[DFT-r2SCAN] TiB2 [P6/mmm], interstitial H, under 1 bar of H2, if no compound forms (remark: not checked against measurements): log10 of the hydrogen solubility (atoms per host atom) at 100 °C = -25.0, log10 of the hydrogen solubility (atoms per host atom) at 400 °C = -15.4, log10 of the hydrogen solubility (atoms per host atom) at 800 °C = -11.0
[r2SCAN+rVV10 on rescaled r2SCAN geometries] Cu [Fm-3m], H trapped at a vacancy, vacancies in equilibrium, under 1 bar of H2, if no compound forms (remark: not checked against measurements): log10 of the hydrogen solubility (atoms per host atom) at 100 °C = -20.7, log10 of the hydrogen solubility (atoms per host atom) at 400 °C = -12.6, log10 of the hydrogen solubility (atoms per host atom) at 800 °C = -8.8
[DFT-r2SCAN] hexagonal TaN (tantalum nitride) [P-62m], H_i, under 1 bar of H2, if no compound forms (remark: not checked against measurements): log10 of the hydrogen solubility (atoms per host atom) at 100 °C = -16.5, log10 of the hydrogen solubility (atoms per host atom) at 400 °C = -10.9, log10 of the hydrogen solubility (atoms per host atom) at 800 °C = -8.3
[PBEsol on rescaled r2SCAN geometries] orthorhombic RhSi (rhodium silicide) [Pnma], H_i, under 1 bar of H2, if no compound forms (remark: not checked against measurements): log10 of the hydrogen solubility (atoms per host atom) at 100 °C = -10.1, log10 of the hydrogen solubility (atoms per host atom) at 400 °C = -7.2, log10 of the hydrogen solubility (atoms per host atom) at 800 °C = -5.7